Computed values

Formula, Symmetry, Case, Method, Atomic volume [Å3/atom]
orthorhombic lutetium molybdenum nitride Lu2MoN4, Pnma, non-spin-polarized, r2SCAN, 14.4
trigonal iron aluminum silicide Fe3Al2Si, P-3m1, -, r2SCAN, 11.2
Sc2ZrSnO6, P1, -, r2SCAN, 12.6
tetragonal magnesium zirconium oxide Mg2ZrO4, P4122, -, r2SCAN, 11.8